DFT results

With B3LYP-D4/C-PCM, we obtain for the first transition state of Si-O bond breaking in the wet etching of SiO2 by aqueous OH⁻ (cluster model SiF3-OSi(OH)3) (2 further explicit waters, etchant at 1 mol/L, associative path; at this point: Si-O forms and H transfer) a Si–O distance to the leaving group of 1.587 Å, an imaginary frequency magnitude of 64 cm^-1, an internuclear distance of the nascent Si–O bond of 2.451 Å and an entering group–reaction centre–leaving group angle of 84 °.